DFT results

Crystal, Space group, Case, Method, Remark, Ionization energy [eV], lab value
GaTaO4, I41md, "(100) surface, 9.8 Å film", DFT (r2SCAN), -, 7.67, -
ordered PtS₀.₅Se₁.₅, -, 2D sheet, optB88-vdW, doubtful, 6.08, -
K₂PdS₂(0 1 0) surface, Cmc2₁, slab thickness = 17.2 Å, TASK, -, 2.69, -
SiO₂(0 0 1) surface, P2₁/c, slab thickness = 4.1 Å, r2SCAN+D3(BJ)-ATM, -, 8.75, SiO2 (amorphous): ionisation energy = 9.4 eV
ordered Sb₂S₀.₅Te₂.₅, Cm, "2D sheet, 1L", r2SCAN+D4, doubtful, 5.02, -
ordered CdS₀.₆Se₀.₄(0 1 0) surface, Cm, slab thickness = 6.3 Å, HSE06@PBE, -, 6.38, -
LiCl₂(1 0 0) surface, P-1, slab thickness = 17.5 Å, DFT (PBEsol), -, 6.95, -
Ag₂CdP₂S₆, -, 2D sheet, HISS, -, 7.15, -
BaLaNO(1 0 0) surface, Pca2₁, slab thickness = 11.1 Å, HISS, -, 2.62, -
ordered Mg₀.₂Cd₀.₈Se(0 1 0) surface, Cm, slab thickness = 8.6 Å, HSE12s, -, 6.48, -
SrMg₂As₂(11-20) surface, P-3m1, slab thickness = 4.4 Å, DFT (r2SCAN), -, 4.44, -
Ba3IrO6, C2/m, "(010) surface, 12.0 Å film", DFT (r2SCAN), not the ground state, 3.90, -
KN₃(10-10) surface, R-3m, slab thickness = 10.7 Å, N12-SX, -, 4.54, -
KTaO₃(10-11) surface, R-3, slab thickness = 13.6 Å, r2SCAN+SOC, -, 6.21, -
Ruddlesden-Popper Ba₂SnO₄(1 0 0) surface, -, slab thickness = 6.2 Å, DFT (r2SCAN), -, 3.96, -
Sr₂Ru₃O₈(1 1 0) surface, C2/m, slab thickness = 16.2 Å, hybrid DFT (HSE06), -, 4.64, -